Simulation summary

## Cu21Ir2Ag (#10)
DFT (LDA) results
remark: doubtful: it includes the strain energy of another functional's geometry
energy of formation: 0.09 eV per atom

## Sn6NiCo (#148)
DFT-PBEsol results
energy of formation: -0.05 eV per atom

## Hg3ZnMg2Sr2Si4 (#1)
DFT-HSE06 results
remark: doubtful: it includes the strain energy of another functional's geometry
energy of formation: -0.18 eV per atom

## MgNi12Si3 (#123)
BEEF-vdW results
energy of formation: -0.35 eV per atom

## SnSc5ZrAl (#38)
N12 results
remark: doubtful: it includes the strain energy of another functional's geometry
energy of formation: -0.35 eV per atom

## InSmTe2 (#166)
PET-OMat-S (machine-learned potential) results
energy of formation: -1.01 eV per atom

## Mg3SnSe2Te2 (P4/mmm)
mBEEF results
remark: doubtful: it includes the strain energy of another functional's geometry
energy of formation: -0.81 eV per atom

## YAl6BN8 (P3m1)
DFT-PBEsol results
energy of formation: -1.21 eV per atom

## CoRuW (#194)
r2SCAN-L results
energy of formation: 0.02 eV per atom

## W2ZnY2Pb2O12 (#148)
DFT-r2SCAN results
remark: doubtful: it includes the strain energy of another functional's geometry
energy of formation: -2.50 eV per atom

## Ti3Zr2Si4 (#14)
PET-OMAD-S (machine-learned potential) results
energy of formation: -1.00 eV per atom

## PbHgSTe (#160)
vdW-DF2 results
energy of formation: -0.15 eV per atom

## Nb2Ru5Ni (Pmmm)
DFT-PBEsol results
energy of formation: -0.17 eV per atom

## AgAlSe2 (Ama2)
MACE-MPA-0 (machine-learned potential) results
energy of formation: -0.54 eV per atom

## TiFeSi (P63/mmc)
DFT-PBEsol results
energy of formation: -0.66 eV per atom

## IrSr2 (#225)
DFT (LDA) results
energy of formation: -0.09 eV per atom

## InCrGaF6 (C2)
DFT-r2SCAN results
energy of formation: -2.56 eV per atom

## Li5Si (#189)
SCAN results
remark: doubtful: it includes the strain energy of another functional's geometry
energy of formation: -0.16 eV per atom

## C4H6S (#15)
r2SCAN+D3(BJ) results
energy of formation: 0.00 eV per atom

## Au3POSe3 (Cm)
DFT (LDA) results
remark: doubtful: it includes the strain energy of another functional's geometry
energy of formation: -0.15 eV per atom

## Ru3YbB2 (#191)
PET-OMat-S (machine-learned potential) results
energy of formation: -0.46 eV per atom

## La3O (#182)
optPBE-vdW results
energy of formation: -1.45 eV per atom

## C2H7N3O2 (#2)
DFT-r2SCAN results
remark: doubtful: it includes the strain energy of another functional's geometry
energy of formation: -0.23 eV per atom

## HgCN2 (#14)
MS0 results
remark: doubtful: it includes the strain energy of another functional's geometry
energy of formation: 0.51 eV per atom
experiment: HgCN2 (phase not stated): formation enthalpy = 276 kJ/mol (298 K)

## NiRu5Ir4 (#123)
BEEF-vdW results
remark: doubtful: it includes the strain energy of another functional's geometry
energy of formation: 0.03 eV per atom

## VGe2 (#70)
SCAN results
remark: doubtful: it includes the strain energy of another functional's geometry
energy of formation: -0.18 eV per atom

## ZnFeBa2N (#123)
rev-vdW-DF2 results
remark: not the ground state; doubtful
energy of formation: -0.35 eV per atom

## Ga3AlGe4O14 (#1)
DFT-r2SCAN results
remark: doubtful: it includes the strain energy of another functional's geometry
energy of formation: -2.07 eV per atom

## As4S3 (#166)
r2SCAN+rVV10 results
energy of formation: -0.09 eV per atom

## Zn5Sn2S7 (#160)
MS1 results
remark: doubtful: it includes the strain energy of another functional's geometry
energy of formation: -0.58 eV per atom

## Zn4Hg2SeTe5 (#156)
PET-OMat-S (machine-learned potential) results
energy of formation: -0.37 eV per atom

## Li4CaP2 (#65)
DFT (LDA) results
remark: doubtful: it includes the strain energy of another functional's geometry
energy of formation: -0.66 eV per atom